DFT results

When Pt8NiPd [P4/m] (+0.8% biaxial strain in the (001) plane) is calculated with HSEsol (remark: doubtful), the strain energy is 1.710 meV per atom and the ⟨σ<sub>∥</sub>⟩ (tension positive) is 2.296 GPa.
When HfSnGe2O8 [Cm] is calculated with HSE06, the cell volume per atom is 12 Å³ per atom.
We ran r2SCAN on LaNiRuSi2 [I-4m2] (on the lattice of LaNiRuGe2) and found that its out-of-plane (c-axis) ρλ product is 10.35 10⁻¹⁶ Ω m².
When Ni<sub>3</sub>Ge [P6<sub>3</sub>/mmc] is calculated with PBEsol, the cell volume per atom is 11 Å³ per atom.